Relaxed structures from a DFT study of interstitial H at the As core of the Frank partial of vacancy type in GaAs (F-43m)

They can include metastable forms and reference structures, such as a clean host or a free molecule. Learned potentials proposed many of the starting structures, and made any amorphous part.

The defect in the dipole's cell (As308Ga308H, charge -3), relaxed in r2SCAN:
617
Lattice="21.3215 -21.2769 -1.8854 20.0624 21.2769 1.9412 0 0 16.0337" pbc="T T T"
As 23.978 -11.876 0.047
Ga 26.3 -11.039 0.029
As 26.301 -8.578 0.031
Ga 21.706 -7.752 0.05
Ga 28.549 -7.603 0.009
Ga 14.804 -7.37 0.049
As 33.075 -7.445 0.035
Ga 7.873 -6.618 0.045
As 28.531 -5.195 0.022
As 14.824 -4.94 0.044
Ga 24.012 -4.537 0.039
As 7.925 -4.158 0.047
Ga 30.578 -3.86 0.03
As 35.289 -3.726 0.049
Ga 10.267 -3.481 0.018
Ga 3.366 -2.959 0.025
As 24.078 -2.103 0.038
Ga 29.538 -1.693 0.049
Ga 26.351 -1.24 0.024
As 3.515 -0.475 0.029
As 37.715 -0.349 0.047
As 19.109 -18.34 0.087
Ga 21.498 -17.581 0.089
As 21.588 -15.117 0.069
Ga 23.95 -14.343 0.058
Ga 16.949 -14.096 0.073
As 17.005 -11.631 0.065
Ga 19.352 -10.945 0.06
Ga 12.427 -10.382 0.063
As 19.382 -8.496 0.057
As 12.436 -7.928 0.061
Ga 35.273 -6.251 0.055
As 21.711 -5.308 0.05
Ga 17.17 -4.317 0.059
Ga 37.643 -2.846 0.056
As 17.209 -1.899 0.069
Ga 19.526 -1.172 0.06
Ga 8.428 0.154 0.08
Ga 12.551 -0.604 0.215
Ga 14.939 2.12 0.225
As 12.603 1.758 0.913
Ga 9.481 7.564 1.8
As 7.367 6.179 1.942
As 14.085 7.655 1.928
As 9.542 10.026 1.878
Ga 11.684 11.342 1.917
Ga 27.469 -14.295 2.037
As 27.483 -11.79 2.039
Ga 29.694 -10.621 2.016
As 22.85 -8.585 2.05
As 29.77 -8.161 2.03
Ga 25.162 -7.759 2.038
Ga 31.893 -6.776 2.044
As 25.161 -5.306 2.04
Ga 27.425 -4.375 2.025
As 31.907 -4.27 2.033
As 4.497 -3.842 2.037
Ga 6.883 -3.165 2.047
Ga 34.059 -2.926 2.047
As 27.727 -1.944 2.028
Ga 22.969 -1.247 2.044
As 34.075 -0.293 2.039
Ga 4.79 0.306 2.039
Ga 38.96 0.455 2.045
Ga 31.886 1.002 2.033
As 22.989 1.181 2.046
Ga 25.303 1.945 2.035
As 4.971 2.809 2.009
As 32.161 3.483 2.02
Ga 7.387 3.601 2.017
Ga 34.545 4.038 2.021
As 25.304 4.355 2.026
As 18.535 4.527 2.048
Ga 27.65 4.923 2.021
Ga 20.822 5.304 2.029
As 34.654 6.524 2.009
As 27.726 7.358 2.005
As 20.845 7.744 1.997
Ga 30.104 7.868 2.006
Ga 23.159 8.481 1.999
Ga 16.326 8.583 1.968
As 30.126 10.321 1.996
As 23.19 10.924 1.984
As 16.306 11.028 1.951
Ga 25.53 11.61 1.988
Ga 18.609 11.867 1.966
As 25.57 14.056 1.978
As 18.64 14.324 1.955
Ga 20.98 15.105 1.966
As 21.053 17.563 1.957
As 22.678 -18.409 2.099
Ga 17.941 -17.487 2.09
As 25.124 -15.153 2.067
As 18.067 -15.008 2.076
Ga 20.43 -14.276 2.073
As 20.486 -11.812 2.063
As 13.546 -11.327 2.057
Ga 22.825 -11.044 2.053
Ga 15.899 -10.708 2.066
As 15.92 -8.259 2.062
As 8.964 -7.569 2.05
Ga 18.268 -7.617 2.06
Ga 11.316 -6.962 2.056
As 18.288 -5.181 2.06
As 11.324 -4.5 2.058
Ga 20.604 -4.452 2.054
Ga 13.723 -4.106 2.068
As 20.666 -2.015 2.054
As 13.723 -1.714 2.099
Ga 16.082 -1.074 2.087
As 7.108 -0.661 2.066
As 16.254 1.32 2.098
Ga 18.517 2.095 2.066
Ga 13.983 5.256 2.129
As 11.565 4.742 2.521
As 12.746 1.496 3.414
As 10.851 6.878 3.68
Ga 12.893 8.279 3.914
As 12.893 10.715 3.927
As 15.151 14.254 3.945
As 17.508 17.602 3.947
As 19.975 20.876 3.939
Ga 26.288 -11.037 4.043
As 26.292 -8.575 4.045
As 12.454 -7.947 4.033
Ga 28.527 -7.574 4.026
As 33.08 -7.46 4.045
As 28.517 -5.175 4.036
Ga 24.015 -4.539 4.046
Ga 30.575 -3.859 4.034
As 35.289 -3.729 4.047
Ga 3.348 -2.963 4.031
As 24.08 -2.105 4.047
Ga 29.533 -1.691 4.03
Ga 26.356 -1.25 4.046
As 3.473 -0.48 4.009
As 37.713 -0.349 4.047
Ga 1.149 0.395 3.999
As 30.555 0.5 4.043
Ga 35.366 0.522 4.033
As 26.403 1.138 4.048
Ga 15.039 2.118 4.036
As 8.557 2.602 4.049
As 35.621 3.054 4.028
Ga 3.754 3.645 3.991
As 28.74 4.109 4.044
As 21.915 4.454 4.04
Ga 31.127 4.481 4.038
Ga 24.222 5.19 4.044
As 31.211 6.94 4.015
Ga 33.574 7.49 4.012
As 24.272 7.62 4.003
As 17.433 7.782 3.994
Ga 26.612 8.275 3.988
Ga 19.728 8.586 4.001
As 26.644 10.708 3.985
As 19.746 11.035 3.979
Ga 29.018 11.254 3.997
Ga 15.129 11.774 3.955
Ga 22.072 11.795 3.985
As 22.119 14.25 3.975
Ga 24.473 14.967 3.983
Ga 17.467 15.132 3.957
Ga 19.877 18.399 3.954
As 19.106 -18.34 4.099
Ga 21.495 -17.582 4.102
As 21.585 -15.117 4.082
Ga 23.946 -14.343 4.073
Ga 16.948 -14.103 4.077
As 23.97 -11.876 4.061
As 17.006 -11.639 4.066
Ga 19.353 -10.948 4.066
Ga 12.44 -10.394 4.053
As 19.385 -8.499 4.06
Ga 21.709 -7.755 4.055
Ga 14.816 -7.37 4.079
Ga 7.867 -6.64 4.056
Ga 35.277 -6.255 4.057
As 21.715 -5.311 4.054
As 14.842 -4.937 4.088
Ga 17.189 -4.325 4.073
As 7.906 -4.177 4.062
Ga 37.642 -2.847 4.061
As 17.247 -1.906 4.067
Ga 19.553 -1.167 4.058
Ga 12.696 -0.797 4.14
As 19.563 1.265 4.094
Ga 21.861 2.019 4.052
As 15.162 4.512 4.096
Ga 17.423 5.347 4.051
Ga 10.28 -3.654 4.152
Ga 8.233 0.093 4.154
Ga 11.035 3.104 4.258
As 10.342 -1.245 4.806
Ga 28.622 1.814 4.8
Ga 9.562 7.335 5.796
As 9.605 9.886 5.84
As 7.353 6.141 5.905
Ga 11.687 11.321 5.927
As 27.496 -11.804 6.037
Ga 29.725 -10.662 5.963
As 29.781 -8.182 6.007
Ga 31.898 -6.775 6.041
Ga 27.425 -4.37 6.045
As 31.904 -4.262 6.042
As 4.469 -3.857 6.041
As 27.745 -1.941 6.047
As 34.14 -0.326 6.048
Ga 4.662 0.327 6.026
Ga 31.949 0.879 6.042
Ga 25.231 1.907 6.041
As 4.952 2.812 5.996
As 32.16 3.416 6.029
Ga 7.381 3.591 6.022
Ga 34.531 4.028 6.03
As 25.344 4.338 6.03
Ga 27.674 5.055 6.025
Ga 20.805 5.291 6.046
As 34.652 6.514 6.017
As 13.992 7.535 5.951
As 27.712 7.454 6.012
As 20.855 7.734 6.001
Ga 30.107 7.886 6.014
Ga 16.243 8.521 5.99
Ga 23.167 8.479 6.005
As 30.134 10.336 6.004
As 23.189 10.919 5.991
As 16.281 10.985 5.968
Ga 25.533 11.585 5.996
Ga 18.587 11.846 5.979
As 25.566 14.035 5.989
As 18.627 14.309 5.966
Ga 20.968 15.095 5.974
As 21.039 17.557 5.965
As 22.688 -18.407 6.11
Ga 17.938 -17.485 6.1
As 25.141 -15.152 6.075
As 18.063 -15.005 6.087
Ga 20.426 -14.274 6.084
Ga 27.504 -14.316 6.05
As 20.483 -11.809 6.074
As 13.544 -11.328 6.065
Ga 22.822 -11.041 6.066
Ga 15.903 -10.732 6.072
As 22.848 -8.581 6.062
As 15.933 -8.291 6.067
Ga 25.159 -7.753 6.051
As 8.975 -7.578 6.062
Ga 18.275 -7.63 6.068
Ga 11.362 -7.097 6.061
As 25.16 -5.301 6.052
As 18.299 -5.197 6.069
As 11.412 -4.674 6.066
Ga 20.611 -4.462 6.062
Ga 13.746 -4.014 6.094
Ga 6.841 -3.177 6.059
Ga 34.078 -2.946 6.053
As 20.662 -2.028 6.062
As 13.846 -1.571 6.147
Ga 22.963 -1.258 6.053
Ga 16.194 -1.035 6.084
As 6.912 -0.658 6.085
Ga 38.952 0.455 6.057
As 22.948 1.17 6.052
As 16.058 1.368 6.138
Ga 18.387 2.107 6.083
As 18.507 4.535 6.074
Ga 13.884 5.085 6.083
As 12.102 3.447 6.393
Ga 28.622 1.815 7.276
As 10.366 -1.201 7.354
As 10.706 6.882 7.856
Ga 12.815 8.224 7.943
As 12.877 10.682 7.939
Ga 26.3 -11.039 8.048
As 26.3 -8.577 8.049
Ga 28.549 -7.604 8.027
As 28.531 -5.195 8.04
Ga 30.578 -3.86 8.048
Ga 10.286 -3.632 7.972
Ga 3.348 -2.963 8.043
Ga 26.352 -1.241 8.042
As 3.463 -0.477 8.042
Ga 8.288 0.193 7.986
Ga 1.143 0.397 8.026
As 30.553 0.501 8.04
As 26.402 1.145 8.036
As 8.594 2.81 8.037
As 35.62 3.053 8.036
Ga 3.772 3.646 8.003
As 28.737 4.115 8.012
As 21.924 4.451 8.043
Ga 31.126 4.48 8.017
Ga 24.229 5.187 8.018
As 31.211 6.938 8.016
Ga 33.574 7.489 8.017
As 24.27 7.618 8.015
As 17.444 7.78 7.988
Ga 26.61 8.27 8.033
Ga 19.736 8.582 7.996
As 26.64 10.702 8.011
As 19.748 11.03 7.984
Ga 29.013 11.247 8.01
Ga 15.105 11.772 7.961
Ga 22.072 11.79 7.991
As 22.111 14.243 7.981
As 15.144 14.257 7.954
Ga 24.461 14.955 7.986
Ga 17.461 15.135 7.965
As 17.505 17.606 7.956
Ga 19.873 18.404 7.966
As 19.975 20.881 7.953
As 19.108 -18.339 8.106
Ga 21.497 -17.58 8.109
As 21.587 -15.116 8.087
Ga 23.95 -14.342 8.079
Ga 16.949 -14.098 8.092
As 23.978 -11.875 8.066
As 17.006 -11.634 8.084
Ga 19.353 -10.947 8.079
Ga 12.437 -10.423 8.079
As 19.384 -8.497 8.077
As 12.46 -7.981 8.075
Ga 21.707 -7.753 8.068
Ga 14.822 -7.397 8.065
As 33.074 -7.445 8.053
Ga 7.87 -6.636 8.062
Ga 35.273 -6.251 8.072
As 21.713 -5.308 8.07
As 14.858 -4.97 8.064
Ga 24.013 -4.537 8.058
Ga 17.199 -4.332 8.074
As 7.914 -4.17 8.058
As 35.288 -3.726 8.067
Ga 37.641 -2.846 8.074
As 24.079 -2.103 8.058
As 17.261 -1.913 8.087
Ga 29.537 -1.693 8.066
Ga 19.565 -1.174 8.077
Ga 12.69 -0.61 8.123
As 37.714 -0.348 8.067
Ga 35.367 0.522 8.063
As 19.573 1.258 8.054
Ga 21.868 2.017 8.058
Ga 10.684 4.384 8.142
As 15.108 4.52 8.121
Ga 17.38 5.348 8.084
Ga 14.95 2.114 8.236
As 12.601 1.729 8.89
Ga 9.479 7.567 9.822
As 14.084 7.656 9.942
As 9.541 10.028 9.896
Ga 11.685 11.343 9.935
Ga 29.694 -10.622 10.036
As 29.77 -8.161 10.049
Ga 11.328 -7.015 10.045
As 11.354 -4.568 10.025
Ga 27.425 -4.376 10.043
As 4.49 -3.849 10.046
As 27.726 -1.944 10.047
As 7.06 -0.665 10.028
Ga 4.758 0.307 10.023
As 4.965 2.808 10.02
As 32.161 3.483 10.038
Ga 7.387 3.596 10.028
Ga 34.545 4.037 10.039
As 25.303 4.353 10.042
Ga 27.649 4.919 10.038
Ga 20.823 5.304 10.045
As 7.367 6.174 9.955
As 34.654 6.522 10.028
As 27.724 7.353 10.021
As 20.844 7.743 10.014
Ga 30.102 7.861 10.023
Ga 23.158 8.479 10.016
Ga 16.326 8.584 9.984
As 30.126 10.314 10.013
As 23.188 10.921 10.001
As 16.305 11.028 9.967
Ga 25.528 11.603 10.005
Ga 18.607 11.866 9.983
As 25.565 14.048 9.994
As 18.636 14.322 9.972
Ga 20.974 15.102 9.983
As 21.041 17.561 9.973
As 22.685 -18.41 10.116
Ga 17.941 -17.487 10.109
As 25.126 -15.156 10.085
As 18.067 -15.008 10.096
Ga 20.43 -14.276 10.093
Ga 27.473 -14.301 10.056
As 20.486 -11.811 10.083
As 27.485 -11.794 10.057
As 13.548 -11.334 10.086
Ga 22.825 -11.044 10.072
Ga 15.9 -10.713 10.088
As 22.85 -8.584 10.07
As 15.924 -8.264 10.089
Ga 25.161 -7.758 10.056
As 8.963 -7.577 10.069
Ga 18.27 -7.619 10.081
Ga 31.894 -6.777 10.063
As 25.16 -5.306 10.059
As 18.293 -5.183 10.088
Ga 20.607 -4.453 10.076
As 31.907 -4.271 10.051
Ga 13.745 -4.124 10.07
Ga 6.873 -3.174 10.066
Ga 34.059 -2.926 10.065
As 20.671 -2.016 10.084
As 13.764 -1.731 10.063
Ga 22.973 -1.248 10.068
Ga 16.114 -1.082 10.078
As 34.076 -0.293 10.059
Ga 38.958 0.456 10.069
Ga 31.886 1.002 10.05
As 22.989 1.18 10.065
As 16.262 1.315 10.109
Ga 25.303 1.944 10.053
Ga 18.522 2.095 10.079
As 18.538 4.526 10.064
Ga 13.983 5.257 10.148
H 10.337 -1.242 10.309
As 11.565 4.748 10.536
As 12.778 1.508 11.404
As 10.851 6.879 11.7
As 10.326 -1.259 11.842
Ga 12.892 8.279 11.93
As 12.893 10.716 11.944
Ga 28.527 -7.574 12.045
Ga 3.359 -2.961 12.049
Ga 29.534 -1.691 12.046
As 3.5 -0.479 12.029
Ga 1.168 0.391 12.022
Ga 15.055 2.131 12.047
As 35.621 3.055 12.048
Ga 3.761 3.64 12.012
As 31.21 6.939 12.034
Ga 33.575 7.486 12.035
As 24.27 7.617 12.02
As 17.435 7.786 12.01
Ga 26.61 8.27 12.005
Ga 19.729 8.587 12.019
As 26.64 10.702 12.003
As 19.745 11.035 11.995
Ga 29.014 11.248 12.013
Ga 15.129 11.774 11.972
Ga 22.071 11.794 12.002
As 22.115 14.248 11.99
As 15.151 14.254 11.962
Ga 24.467 14.961 11.998
Ga 17.467 15.132 11.975
As 17.507 17.602 11.966
Ga 19.874 18.4 11.975
As 19.971 20.876 11.968
As 19.111 -18.341 12.116
Ga 21.501 -17.585 12.12
As 21.587 -15.12 12.1
Ga 23.948 -14.346 12.091
Ga 16.947 -14.102 12.097
As 23.971 -11.878 12.078
As 17.004 -11.637 12.089
Ga 26.289 -11.039 12.06
Ga 19.352 -10.947 12.086
Ga 12.436 -10.382 12.077
As 26.293 -8.576 12.062
As 19.383 -8.497 12.084
As 12.445 -7.933 12.062
Ga 21.708 -7.754 12.075
As 33.081 -7.461 12.064
Ga 14.808 -7.361 12.097
Ga 7.854 -6.65 12.077
Ga 35.277 -6.256 12.076
As 21.713 -5.31 12.078
As 28.517 -5.175 12.054
As 14.828 -4.926 12.115
Ga 24.014 -4.538 12.066
Ga 17.177 -4.319 12.092
As 7.89 -4.193 12.079
Ga 30.575 -3.859 12.052
Ga 10.263 -3.695 12.067
As 35.289 -3.729 12.065
Ga 37.642 -2.847 12.08
As 24.079 -2.105 12.072
As 17.225 -1.901 12.094
Ga 19.536 -1.166 12.081
Ga 26.356 -1.249 12.065
Ga 12.723 -0.797 12.086
As 37.714 -0.349 12.07
Ga 8.207 0.101 12.098
As 30.554 0.5 12.06
Ga 35.366 0.524 12.053
As 26.401 1.138 12.066
As 19.557 1.266 12.112
Ga 21.857 2.017 12.07
As 8.56 2.603 12.054
As 28.738 4.109 12.062
As 15.173 4.522 12.11
As 21.913 4.452 12.057
Ga 31.126 4.48 12.055
Ga 24.221 5.187 12.061
Ga 17.431 5.353 12.068
Ga 11.046 3.091 12.258
Ga 28.621 1.815 12.818
Ga 9.564 7.333 13.819
As 7.358 6.135 13.924
As 9.606 9.884 13.859
Ga 11.687 11.319 13.946
Ga 29.725 -10.662 13.979
As 29.782 -8.182 14.024
Ga 4.742 0.306 14.038
As 4.966 2.804 14.013
As 32.159 3.417 14.047
Ga 7.393 3.579 14.042
Ga 34.53 4.029 14.05
As 25.343 4.338 14.048
Ga 27.673 5.056 14.043
As 34.651 6.516 14.04
As 13.991 7.533 13.966
As 27.711 7.454 14.03
As 20.853 7.732 14.019
Ga 30.106 7.889 14.031
Ga 16.242 8.521 14.006
Ga 23.165 8.475 14.023
As 30.132 10.339 14.023
As 23.185 10.915 14.008
As 16.282 10.985 13.985
Ga 25.528 11.579 14.013
Ga 18.588 11.846 13.996
As 25.557 14.027 14.003
As 18.628 14.31 13.984
Ga 20.97 15.097 13.992
As 21.046 17.559 13.981
As 22.697 -18.409 14.127
Ga 17.939 -17.486 14.116
As 25.144 -15.156 14.091
As 18.064 -15.006 14.104
Ga 20.426 -14.274 14.1
Ga 27.506 -14.317 14.066
As 20.484 -11.81 14.091
As 27.497 -11.806 14.053
As 13.538 -11.313 14.09
Ga 22.822 -11.041 14.082
Ga 15.898 -10.721 14.092
As 22.848 -8.582 14.079
As 15.922 -8.278 14.089
Ga 25.159 -7.754 14.067
As 8.975 -7.568 14.08
Ga 18.266 -7.622 14.088
Ga 11.348 -7.013 14.073
Ga 31.898 -6.775 14.058
As 25.161 -5.302 14.069
As 18.285 -5.188 14.092
As 11.354 -4.579 14.091
Ga 20.599 -4.459 14.081
Ga 27.425 -4.37 14.062
As 31.905 -4.262 14.059
Ga 13.7 -3.971 14.102
As 4.493 -3.845 14.055
Ga 6.872 -3.148 14.086
Ga 34.078 -2.945 14.071
As 20.645 -2.024 14.086
As 27.746 -1.941 14.065
Ga 22.951 -1.258 14.073
Ga 16.108 -1.039 14.093
As 7.023 -0.636 14.13
As 34.139 -0.326 14.066
Ga 38.963 0.454 14.076
Ga 31.948 0.88 14.06
As 22.944 1.17 14.071
Ga 25.228 1.907 14.059
Ga 18.374 2.104 14.102
As 18.506 4.533 14.092
Ga 13.888 5.082 14.097
Ga 20.804 5.289 14.063
As 13.742 -1.528 14.189
As 16.044 1.369 14.157
As 12.114 3.432 14.398
Ga 28.621 1.817 15.293
As 10.367 -1.151 15.405
As 10.707 6.854 15.873
Ga 1.179 0.392 16.041
Ga 3.783 3.639 16.018
As 28.737 4.117 16.029
Ga 31.126 4.483 16.034
Ga 24.228 5.188 16.036
As 31.21 6.942 16.033
Ga 33.571 7.5 16.038
As 24.271 7.619 16.033
As 17.446 7.783 16.005
Ga 12.813 8.209 15.96
Ga 19.738 8.585 16.013
As 12.875 10.672 15.957
As 26.642 10.706 16.029
As 19.75 11.034 16.001
Ga 29.015 11.258 16.028
Ga 15.103 11.767 15.978
Ga 22.075 11.795 16.009
As 22.118 14.249 15.998
As 15.144 14.254 15.972
Ga 24.469 14.966 16.003
Ga 17.462 15.134 15.983
As 17.51 17.605 15.973
Ga 19.88 18.402 15.984
As 19.991 20.878 15.975
As 30.552 0.502 16.057
Ga 35.368 0.522 16.078
As 26.401 1.146 16.052
As 19.563 1.259 16.073
Ga 21.861 2.015 16.076
As 8.593 2.798 16.073
As 35.622 3.053 16.053
As 15.111 4.524 16.137
As 21.922 4.45 16.061
Ga 17.381 5.352 16.099
Ga 26.611 8.274 16.051
Ga 10.696 4.338 16.162
